An O atom (bonded to 2 In and 1 Ga; 2.66 Å from the defect) at an O vacancy holding two H (charge +2; as one H on metal and a hydroxyl; the missing O was bonded to 2 Ga and 1 Zn; nearest metals Ga at 1.7 Å, Zn at 1.9 Å, Ga at 2.5 Å, Ga at 3.1 Å and In at 3.5 Å) in a-In–Ga–Zn–O with cation ratio In:Ga:Zn = 1:3:2 was studied in HSE06 on r²SCAN geometries (remark: such values missed their lab check; a learned potential made the glass), where its oxygen-17 quadrupolar coupling C_Q equals 4.82 MHz.

An O atom (bonded to 1 In, 1 Ga and 1 Zn; 2.77 Å from the defect) at an O vacancy (charge 0; the missing O was bonded to 2 Ga and 1 Zn; nearest metals Ga at 1.4 Å, Ga at 1.4 Å, Zn at 2.1 Å, In at 3.1 Å and Zn at 3.2 Å) in a-In–Ga–Zn–O with cation ratio In:Ga:Zn = 1:1:2 was studied in HSE06 on r²SCAN geometries (remark: such values missed their lab check; a learned potential made the glass), where its oxygen-17 quadrupolar coupling C_Q equals 5.42 MHz.

An O atom (bonded to 2 In and 2 Zn at 1.94 to 2.40 Å) in a-In–Ga–Zn–O with cation ratio In:Ga:Zn = 5:1:3 (undefected host, quenched structure no. 3) was studied in r²SCAN with semicore states (remark: such values missed their lab check; a learned potential made the glass), where its oxygen-17 quadrupolar coupling C_Q equals -1.57 MHz.

Within r²SCAN, an O atom (bonded to 2 In and 2 Ga; 3.50 Å from the defect) at interstitial H (charge -1; as H on metal; nearest metals Ga at 1.5 Å, In at 3.0 Å, In at 3.0 Å, Ga at 3.1 Å and Ga at 3.2 Å) in amorphous indium gallium oxide with an atomic In:Ga ratio of 1:2 (remark: such values missed their lab check; a learned potential made the glass; usually not the lowest form at this charge) is found to have an oxygen-17 quadrupolar coupling C_Q of -2.97 MHz and a ηQ of 0.61.